With DFT-r2SCAN, we obtain for Y₂NiMg (P4/mmm) (on the lattice of Y2NiZn) (remark: doubtful) a mean Fermi velocity of 4.149 10⁵ m/s.
With DFT-HSE06, we obtain for Fe₂SnGe (P4/mmm) (remark: doubtful) a mean Fermi velocity of 5.802 10⁵ m/s.
Calculations on Sc2RhZn (P4/mmm) with DFT-HSE06 (remark: doubtful) yield a mean Fermi velocity of 5.918 10⁵ m/s.
Calculations on CaRhP (P-6m2) with WC yield a mean Fermi velocity of 4.743 10⁵ m/s.
With DFT (LDA), we obtain for Hf3Ag (P4/mmm) (remark: doubtful) a mean Fermi velocity of 2.750 10⁵ m/s.
Calculations on ZrAgGa₂ (P4/mmm) with BEEF-vdW (remark: doubtful) yield a mean Fermi velocity of 6.113 10⁵ m/s.
With HISS, we obtain for V₂CuSi (P4/mmm) (remark: doubtful) a mean Fermi velocity of 5.069 10⁵ m/s.
With DFT (LDA), we obtain for 1T-PtTe₂ (remark: doubtful) a mean Fermi velocity of 5.613 10⁵ m/s.
Calculations on Ba₃La (P-6m2) (on the lattice of Ba3Sr) with vdW-DF3-opt1 (remark: doubtful) yield a mean Fermi velocity of 1.959 10⁵ m/s.
Calculations on Sr₂CaAu (P4mm) with HISS (remark: doubtful) yield a mean Fermi velocity of 3.424 10⁵ m/s.
With MS-B86bl, we obtain for RhPdZn2 (P4/mmm) (remark: doubtful) a mean Fermi velocity of 7.674 10⁵ m/s.
With DFT-r2SCAN, we obtain for Ti₂WPt (Fm-3m) a mean Fermi velocity of 3.567 10⁵ m/s, a Drude plasma energy (mean over directions) of 2.737 eV and a resistivity times mean free path, ρλ (mean over directions) of 30.10 10⁻¹⁶ Ω m².
With DFT-PBEsol, we obtain for MgCuPd2 (P4/mmm) a mean Fermi velocity of 7.256 10⁵ m/s.
With DFT-PBEsol, we obtain for Ir₂ZnSi (P4/mmm) (remark: doubtful) a mean Fermi velocity of 5.993 10⁵ m/s and a resistivity times mean free path, ρλ (along c) of 8.336 10⁻¹⁶ Ω m².
With rSCAN, we obtain for La₂RuPd (P4/mmm) (remark: doubtful) a mean Fermi velocity of 4.362 10⁵ m/s.
Calculations on Al₂In (C2/m) with DFT (LDA) (remark: doubtful) yield a mean Fermi velocity of 13.74 10⁵ m/s.